Computed values

| crystal | symmetry | case | method | remark | result |
|---|---|---|---|---|---|
| As<sub>2</sub>Ba<sub>2</sub>Ge | P2<sub>1</sub>/c, #14 | Se substitutional on As (Se<sub>As</sub>) (site 2 of 2), site fraction 1/16 | AM05 | - | net spin moment of the cell 0.924 μB; largest spin moment on one atom 0.140 μB |
| monoclinic tungsten(VI) oxide | P2<sub>1</sub>/c, #14 | In substitutional on W (In<sub>W</sub>) (site 2 of 2), site fraction 1/8 | BEEF-vdW | doubtful | net spin moment of the cell 3 μB |
| Hg3AsS4Br | P63mc | In substituting for Hg, 1 in 12 | HSE06 | doubtful | net spin moment of the cell 0.500 μB; largest spin moment on one atom 0.122 μB |
| AlInMgO<sub>4</sub> | Cm, #8 | Si substitutional on Al (Si<sub>Al</sub>) (4-fold site), site fraction 1/4 | LDA | doubtful | net spin moment of the cell 0.000 μB; largest spin moment on one atom 0.000 μB |
| CuOSeY | P4/nmm, #129 | Ni substitutional on Cu (Ni<sub>Cu</sub>), site fraction 1/8 | PBEsol | - | net spin moment of the cell 0.983 μB; largest spin moment on one atom 0.539 μB |
| Cd<sub>2</sub>Mg<sub>3</sub>O<sub>7</sub>Zn<sub>2</sub> | Cm, #8 | neutral Mg vacancy defect (Vac<sub>Mg</sub>) (site 1 of 3), 42 atoms/cell | PBEsol | doubtful: the moment doesn't fit the electron count, so bands are partly filled on this k-mesh | net spin moment of the cell 1.81 μB; largest spin moment on one atom 0.277 μB |
| Gd2Nb2PO7 | P1 | middle pair | r²SCAN | - | net spin moment of the cell 28 μB; largest spin moment on one atom 6.753 μB |
| ordered Ga<sub>0.4</sub>Al<sub>0.6</sub>N | C2/m, #12 | C substitutional on N (C<sub>N</sub>) (site 2 of 3), site fraction 1/20 | MGGAC | - | net spin moment of the cell 0.998 μB; largest spin moment on one atom 0.198 μB |
| AlBGa<sub>2</sub>P<sub>4</sub> | P3m1, #156 | neutral Ga vacancy defect (Vac<sub>Ga</sub>) (site 1 of 2), 32 atoms/cell | PBEsol | doubtful | net spin moment of the cell 0.999 μB |
| CsNbO<sub>8</sub>P<sub>2</sub> | C2/m, #12 | neutral Cu at an interstitial site (Cu<sub>i</sub>), 36 atoms/cell | r²SCAN | - | net spin moment of the cell 1 μB; largest spin moment on one atom 0.251 μB |
| CoMn<sub>7</sub> | Fm-3m, #225 | Ni substitutional on Co (Ni<sub>Co</sub>), site fraction 1/4 | PBEsol | doubtful | net spin moment of the cell 1.578 μB; largest spin moment on one atom 0.719 μB |
| FePtSb<sub>6</sub> | C2/m, #12 | Ir substitutional on Pt (Ir<sub>Pt</sub>), site fraction 1/4 | PBEsol | doubtful: the moment doesn't fit the electron count, so bands are partly filled on this k-mesh | net spin moment of the cell 0.750 μB; largest spin moment on one atom 0.243 μB |
| wurtz-stannite copper zinc silicon sulfide | - | Fe substitutional on Zn (Fe<sub>Zn</sub>), site fraction 1/4 | r²SCAN | - | net spin moment of the cell 4 μB; largest spin moment on one atom 3.300 μB |
| BaO<sub>9</sub>Sr<sub>2</sub>Ti<sub>3</sub> | P-3m1, #164 | neutral O vacancy defect (Vac<sub>O</sub>) (site 2 of 2), 30 atoms/cell | r²SCAN | doubtful: the moment doesn't fit the electron count, so bands are partly filled on this k-mesh | net spin moment of the cell 1.203 μB; largest spin moment on one atom 0.147 μB |
| L12 CrPt3 | Pm-3m | Ru substituting for Cr, 1 in 8 | r²SCAN | doubtful | net spin moment of the cell 25.55 μB |
| PdPt<sub>2</sub> | I4/mmm, #139 | Co substitutional on Pt (Co<sub>Pt</sub>), site fraction 1/18 | PBEsol | doubtful | net spin moment of the cell 4.238 μB |
| orthorhombic CuGeO3 | Pmma | H substituting for O (3-fold site), 1 in 18 | r²SCAN+D3(BJ) | not the ground state | net spin moment of the cell 5 μB; largest spin moment on one atom 0.712 μB |
| Cs<sub>2</sub>F<sub>4</sub>O<sub>2</sub>W | C2/m, #12 | N substitutional on O (N<sub>O</sub>), site fraction 1/8 | PBEsol | - | net spin moment of the cell 1 μB; largest spin moment on one atom 0.505 μB |
| CuGd<sub>3</sub>S<sub>7</sub>Sn | P6<sub>3</sub>, #173 | neutral S vacancy defect (Vac<sub>S</sub>) (site 3 of 3), 24 atoms/cell | r²SCAN | - | net spin moment of the cell 42 μB; largest spin moment on one atom 6.777 μB |
| AuGaSe2 | P42/m | I substituting for Se, 1 in 16 | AM05 | - | net spin moment of the cell 0.972 μB; largest spin moment on one atom 0.185 μB |
| paratellurite (tellurium dioxide) | - | Sc substitutional on Te (Sc<sub>Te</sub>), site fraction 1/16 | PBEsol | - | net spin moment of the cell 0.970 μB; largest spin moment on one atom 0.086 μB |
| CsSnSb | P3m1 | Te substituting for Sb, 1 in 9 | HSE06 | doubtful | net spin moment of the cell 0.500 μB; largest spin moment on one atom 0.040 μB |
| GeS<sub>4</sub>Sr<sub>2</sub> | P2<sub>1</sub>/m, #11 | Lu substitutional on Sr (Lu<sub>Sr</sub>) (site 2 of 2), site fraction 1/8 | SCAN0 | - | net spin moment of the cell 1 μB; largest spin moment on one atom 0.201 μB |
| AuBiNa<sub>2</sub> | Cmcm, #63 | Sn substitutional on Bi (Sn<sub>Bi</sub>), site fraction 1/8 | PBEsol | doubtful | net spin moment of the cell 0.479 μB; largest spin moment on one atom 0.081 μB |